| Crystal | Space group | Theory | Energy of formation [eV/atom] |
|---|---|---|---|
| rubidium thallium zinc bromide (RbTl2ZnBr5) | I4/mcm, #140 | r2SCAN+rVV10 | -1.24 |